Simulation summary

We ran r²SCAN+rVV10 with HSE06 band edges on a R-3c Fe2O3(0001)/P63/mmc SrIn2P2(0001) heterostructure and found that its valence band lineup (film measured from the substrate) is -2.02 eV and its conduction band lineup (film measured from the substrate) is 0.416 eV.
We ran r²SCAN+rVV10 with HSE06 band edges on R-3c Al2O3(01-12) on Pna21 LiB3O5(100) and found that its valence band lineup (film measured from the substrate) is 0.246 eV and its conduction band lineup (film measured from the substrate) is 0.0235 eV.
We ran r²SCAN+rVV10 with HSE06 band edges on a Fd-3m Si(110)/P-4m2 Si3Ge(112) [diamond structure (110)] heterostructure and found that its valence band lineup (film measured from the substrate) is -0.281 eV and its conduction band lineup (film measured from the substrate) is 0.00989 eV. Experiment gives the interface of Si with Si0.75Ge0.25 a conduction band offset of 20 meV (Si0.75Ge0.25's edge is the higher, film, SiGe compressively strained on unstrained Si, type II, heavily doped, uncertainty at least 60 meV, X-ray photoelectron spectroscopy). Experiment gives the interface of Si0.75Ge0.25 with Si a valence band offset of 0.13 eV (Si0.75Ge0.25's edge is the higher).
We ran r²SCAN+rVV10 with HSE06 band edges on a F-43m GaSb(100)/Fm-3m BaO(100) heterostructure and found that its valence band lineup (film measured from the substrate) is 1.92 eV and its conduction band lineup (film measured from the substrate) is -0.691 eV.
We ran r²SCAN+rVV10 with HSE06 band edges on a Fdd2 Ag2O3(010)/P63mc ZnO(11-20) heterostructure and found that its valence band lineup (film measured from the substrate) is -0.171 eV and its conduction band lineup (film measured from the substrate) is -0.991 eV.
When Cmcm Sr3Sn2O7(100) on Fd-3m ZnGa2O4(100) is calculated with r²SCAN+rVV10 with HSE06 band edges, the valence band lineup (film measured from the substrate) is 2.31 eV and the conduction band lineup (film measured from the substrate) is 2.03 eV.
When a P63/mmc Al5C3N(0001)/Cmcm Ta3N5(110) heterostructure is calculated with r²SCAN+rVV10 with HSE06 band edges, the valence band lineup (film measured from the substrate) is 0.504 eV and the conduction band lineup (film measured from the substrate) is 0.570 eV.
When an Imma Zn2SnO4(001) [spinel (100)]/I-42d MgGeAs2(001) heterostructure is calculated with r²SCAN+rVV10 with HSE06 band edges, the valence band lineup (film measured from the substrate) is -2.98 eV and the conduction band lineup (film measured from the substrate) is -1.68 eV.
We ran r²SCAN+rVV10 with HSE06 band edges on a Pnma YCuS2(100)/P63mc ZnS(10-10) heterostructure and found that its valence band lineup (film measured from the substrate) is 0.550 eV and its conduction band lineup (film measured from the substrate) is -0.240 eV.
When a R-3m ScAlCO(01-12)/I4/mmm Ba2HfS4(001) heterostructure is calculated with r²SCAN+rVV10 with HSE06 band edges, the valence band lineup (film measured from the substrate) is 2.05 eV and the conduction band lineup (film measured from the substrate) is 1.59 eV.
We ran r²SCAN+rVV10 with HSE06 band edges on a F-43m ScNiSb(100)/P4/nmm SnO(001) heterostructure and found that its valence band lineup (film measured from the substrate) is 0.443 eV and its conduction band lineup (film measured from the substrate) is 0.561 eV.
When a Fd-3m Si(111)/Fd-3m C(111) heterostructure is calculated with r²SCAN+rVV10 with HSE06 band edges, the valence band lineup (film measured from the substrate) is 0.936 eV and the conduction band lineup (film measured from the substrate) is -3.25 eV. Measurements on C on Si find a Schottky barrier for holes of 0.45 eV (298 K, mechanically exfoliated graphene contact, p-type Si, approximate) and a Schottky barrier for electrons of 0.55 eV (lightly doped n-type, diode saturation current).
When a Pa-3 ZnSe2(100)/F-43m AlSb(100) heterostructure is calculated with r²SCAN+rVV10 with HSE06 band edges, the valence band lineup (film measured from the substrate) is -0.487 eV and the conduction band lineup (film measured from the substrate) is -0.388 eV.
We ran r²SCAN+rVV10 with HSE06 band edges on an I-42d AgGaTe2(101)/Pnma Sb2S3(100) heterostructure and found that its valence band lineup (film measured from the substrate) is 0.796 eV and its conduction band lineup (film measured from the substrate) is 0.0694 eV.
We ran r²SCAN+rVV10 with HSE06 band edges on a P63/mmc K3Bi(0001)/P63mc GaN(10-10) heterostructure and found that its valence band lineup (film measured from the substrate) is 1.28 eV and its conduction band lineup (film measured from the substrate) is -1.75 eV.
When F-43m CdS(110) on I-42d CuGaS2(110) is calculated with r²SCAN+rVV10 with HSE06 band edges, the valence band lineup (film measured from the substrate) is -0.883 eV and the conduction band lineup (film measured from the substrate) is -0.957 eV.